crystal & case & theory & remark & result \\
\hline
Ge(100)-(2×1) with every dimer capped by one SH and one H, the SH groups aligned on one side of the row & Cl atom (in ClMoO2; bonded to Mo) of the adsorbed product of the step S-H* + MoO2Cl2 → S-MoO2Cl* + HCl, coverage 0.78 per nm² & r2SCAN on r2SCAN+rVV10 geometries & the product may have lower forms & ground-state QTAIM charge of Cl -0.54 e \\
diamond cubic Si & complex of Na at an interstitial site and substitutional Zn, charge 0, spin 1/2, about Cs symmetry, nucleus: Si with 4 Si at 2.33 to 2.35 Å, 3.86 Å from the atom with the most spin & DD-PBE0 on HSE06 geometries & probably depends on the cell's size; the isotropic part lacks core polarization & ²⁹Si isotropic hyperfine coupling constant -5.08 MHz; axial spin-dipolar term b of the ²⁹Si A-tensor (A∥ = a_iso + 2b) -3.83 MHz \\
amorphous InGaO_x (In/Ga = 1/5) & O atom (bonded to 3 Ga; 2.79 Å from the defect) at an O vacancy holding two H (charge +2; as one H on metal and a hydroxyl; the missing O was bonded to 3 Ga; nearest metals Ga at 1.8 Å, Ga at 2.1 Å, Ga at 2.1 Å, Ga at 3.1 Å and Ga at 3.6 Å) & LAK on r2SCAN geometries & such values missed their lab check; a learned potential made the glass & ¹⁷O quadrupolar coupling constant C_Q 3.97 MHz \\
wurtzite AlN & Pt at an interstitial site, neutral, 1e20 defects/cm³, 300 K, relaxation-time approximation & r2SCAN + T-matrix and Boltzmann transport & this method missed its lab check & phonon frequency f_50 at 50% of the accumulated κ_ph 6.9 THz; MFP at the 50% point of the phonon thermal conductivity accumulation function 33 nm \\